DFT results

- AgCuSc₂Se₄ (I4̄2m, tetragonal): GGA-PBEsol volume 25 Å³/atom
- Ti₃Pd (I4/mmm, tetragonal): rev-vdW-DF2 calculated band gap 0.0 eV